DFT results

ordered Mg₀.₄Cd₀.₆S [I4̄m2], (100) face, 8.2 Å slab by HSE06 -> mean NN distance 2.440 Å, film thickness measured between the outermost atomic centers 7.195 Å, minimum atomic pair distance r_min 2.374 Å
Cu2HgGeTe4 [Fmm2] by r²SCAN -> a 8.745 Å, unit-cell parameter b 8.755 Å, c 11.99 Å, crystal density 6.592 g/cm^3, mean NN distance 2.613 Å, average nearest-neighbor distance around Hg (CN = 4) 2.847 Å; vs expt.: Cu2HgGeTe4 (tetragonal, I-42m): density 6.743 g/cm³ (calculated from X-ray cell)
BNbO₄ [F4̄3m] by PBEsol -> νH 0.379, speed of sound (longitudinal, polycrystalline) 8.409 km s⁻¹, polycrystalline transverse sound velocity 3.711 km s⁻¹, Debye temperature (elastic) 473.6 K
MnTi₃C₂As₂ [P3m1], N_C (next to 3 Mn and 3 Ti), 1 in every 8 substituted by r²SCAN -> a 3.199 Å, c 11.53 Å, mean dopant–neighbour distance over the 6 closest atoms 2.124 Å, per-atom volume change ΔV/V0 -0.007 %
Sc₂CuGa₂ [P4/mbm], Ga_Sc⁰, vs. pure elements, 30 atoms/cell by HSE06 (remark: doubtful: it includes the strain energy of another functional's geometry) -> defect formation energy 1.53 eV
SrAgTeF [P4/nmm] by HISS -> theoretical min. direct gap 2.584 eV
Sc₃Ir₂Ni [P3̄m1], Pd_Ir (site 2 of 3), 1 in every 12 substituted by r²SCAN -> a 4.526 Å, c 11.07 Å, mean dopant–neighbour distance over the 8 closest atoms 2.802 Å, per-atom volume change ΔV/V0 0.390 %
ordered Mg₀.₅Cd₀.₅Te₀.₇₅Se₀.₂₅ [C2] by PBEsol -> mean atomic volume 32.0 A^3/atom
Ba3Au [R-3m], (11-20) surface, 11.5 Å film by r²SCAN -> surface energy 0.42 J m⁻²
NbFeNi2 [I4/mmm] by PBEsol -> density of electronic states g(E) within roughly 0.2 eV on either side of the Fermi level 0.808 states/eV per atom, Fermi-surface average of vF 2.730 10⁵ m/s, degree of spin polarisation around EF -56.90 %, polycrystalline shear modulus in the Voigt-Reuss-Hill approximation 96.05 GPa, E_Hill 251.5 GPa, elastic stiffness c11 274.9 GPa
ordered Cs₀.₅K₀.₅InPb [P4mm], V_K⁰, periodic cell with 24 atoms by PBEsol (remark: doubtful) -> density of electronic states g(E) within roughly 0.4 eV on either side of the Fermi level 0.398 states/eV per atom
Sc3Ru2Ni [P4/mmm], Mn substituting for Ni, 1 in 4 by HISS -> density of electronic states g(E) within roughly 0.4 eV on either side of the Fermi level 0.362 states/eV per atom, degree of spin polarisation around EF -3.99 %, net magnetic moment of the simulation cell (spin only) 3.827 μB, maximum site-projected spin moment 4.232 μB
ordered Cd₀.₂₅Zn₀.₁₂₅Hg₀.₆₂₅S₀.₂₅Te₀.₇₅ [Cm] by SOGGA11 -> reciprocal of the direction-averaged inverse hole effective mass 0.182 mₑ
ordered Hf₀.₅Zr₀.₅C [P3m1] by r2SCAN+rVV10 -> density of electronic states g(E) within roughly 0.4 eV on either side of the Fermi level 0.131 states/eV per atom
MgCdO2 [Pmmn], (010) surface, 6.7 Å film by HSE06 -> mean NN distance 2.170 Å, film thickness measured between the outermost atomic centers 4.638 Å, minimum atomic pair distance r_min 2.088 Å
Pb₃Se₂Te [P3̄m1], (112̄0) face, 8.8 Å slab by r2SCAN+rVV10 (remark: doubtful: it includes the strain energy of another functional's geometry) -> surface energy 0.44 J m⁻²
HgIn4As4Se [R3m] by HSE06 (remark: doubtful: it includes the strain energy of another functional's geometry) -> ΔHf -0.37 eV/atom
LaRuGe₃ [I4mm] by PBEsol -> density of electronic states g(E) within roughly 0.2 eV on either side of the Fermi level 0.386 states/eV per atom
In4Al4As3Sb5 [Cm], neutral Cu interstitial, 32-atom cell, from the pure elements by PBEsol -> defect formation energy 1.39 eV
ScNi6Si6 [P-31m] by r²SCAN -> a 4.895 Å, c 7.543 Å
Mg2Hg6SeSTe6 [Pm] by HSEsol (remark: doubtful: it includes the strain energy of another functional's geometry) -> ΔE_mix vs. R3m MgHg₃SeTe₃ and R3m MgHg₃STe₃ -0.912 meV atom⁻¹
Ca₂MgO₃ [P3̄m1], As_O (next to 3 Ca and 3 Mg), 1 in every 12 substituted by TASK -> net magnetic moment of the simulation cell (spin only) 1 μB, maximum site-projected spin moment 0.360 μB
Ca₂SnO₄ [Pbam], Na_Sn, 1 in every 4 substituted by HSE06 -> theoretical maximum gap around the Fermi energy 2.667 eV, theoretical energy separation between the highest filled and lowest empty states 0.365 eV, net magnetic moment of the simulation cell (spin only) 3 μB, maximum site-projected spin moment 0.801 μB; vs expt.: undoped Ca2SnO4 (Pbam): band gap 5.05 eV
stannite-type Cu₂CdSnSe₄, Ti_Cu, 1 in every 10 substituted by r2SCAN+rVV10 (remark: doubtful: the moment doesn't fit the electron count, so bands are partly filled on this k-mesh) -> net magnetic moment of the simulation cell (spin only) 1.75 μB, maximum site-projected spin moment 1.338 μB
Ta2AlC MAX phase [P63/mmc] by r2SCAN+SOC -> density of electronic states g(E) within roughly 0.4 eV on either side of the Fermi level 0.302 states/eV per atom
YRuSb₂ [P4/nmm], (101) face, 11.8 Å slab by HSE12s -> density of electronic states g(E) within roughly 0.2 eV on either side of the Fermi level 0.254 states/eV per atom
Na2ZnGeO4 [Pc] by r²SCAN -> theoretical maximum gap around the Fermi energy 3.307 eV, theoretical energy separation between the highest filled and lowest empty states 3.307 eV
body-centered cubic V, Zr_V, 1 in every 32 substituted by r²SCAN -> density of electronic states g(E) within roughly 0.4 eV on either side of the Fermi level 1.562 states/eV per atom
Ag₂GaBS₄ [I4̄], (100) face, 8.2 Å slab by HSE06 -> E_vac − E_VBM 6.41 eV
AuCu₃ [P6₃/mmc], Ni_Cu, 1 in every 18 substituted by HSE06 (remark: doubtful) -> substitution energy 0.29 eV
SrCaSi4 [I-4m2], (100) surface, 6.5 Å film by r2SCAN+SOC -> density of electronic states g(E) within roughly 0.2 eV on either side of the Fermi level 0.407 states/eV per atom
BaMgBiH [P4/nmm], (100) face, 4.7 Å slab by r²SCAN -> surface energy 0.59 J m⁻²